First-principles data

## Y2ScTiO6 [#148]
r²SCAN results
magnetic moment: 0.1 μB per atom

## CoMn3 [#129]
optB88-vdW results
remark: doubtful
magnetic moment: 0.0 μB per atom

## CaAu3Ni2 [#191]
GGA-PBEsol results
magnetic moment: 0.0 μB per atom

## Ta5Mn4Co [#123]
GGA-PBEsol results
magnetic moment: 0.1 μB per atom

## Pb2FeMoO6 [#123]
TASK results
magnetic moment: 0.5 μB per atom

## Ag2CoSiTe4 [#82]
GGA-PBEsol results
remark: not the ground state
magnetic moment: 0.3 μB per atom

## MnAl (manganese aluminum) [#221], under uniaxial strain of -1.5% in the [111] direction
HSE results
magnetic moment: 1.6 μB per atom

## MnGeSe4 [#12]
MS0 results
magnetic moment: 0.5 μB per atom

## Ce2CuAgO2S2 [P21/m]
r²SCAN results
magnetic moment: 0.2 μB per atom

## Mn3GeTe4 [#121]
r²SCAN results
remark: not the ground state
magnetic moment: 1.9 μB per atom

## YReNi4 [F-43m]
r2SCAN+rVV10 results
magnetic moment: 0.7 μB per atom

## RhCo7 [#225], (001)-plane biaxial strain: +3%
r²SCAN results
magnetic moment: 1.8 μB per atom

## HfVPb3S10 [#156]
r2SCAN+D3(BJ) results
magnetic moment: 0.1 μB per atom

## NiPd2Fe [#123], (001)-plane biaxial strain: +1%
r²SCAN results
magnetic moment: 1.2 μB per atom

## Ti3Cu2In3 [#189], biaxially strained by +1.6% in the (0001) plane, cell otherwise fixed
HSE results
magnetic moment: 0.1 μB per atom

## VSn2Se6 [C2/m], +3% uniaxial strain along [010]
r2SCAN+D3(BJ) results
remark: doubtful: the k-mesh, or the interpolation on it, may be too coarse
magnetic moment: 0.1 μB per atom